Simulation summary

Compound	Space group	Case	Functional	Remark	Atomic volume [Å^3/atom]
Ni3N	P6322	-	LDA	-	9.2
Mn$_2$Rh$_5$Cu intermetallic	I4/mmm	at 4 GPa	PET-OMat-S (machine-learned potential)	not the ground state	13.3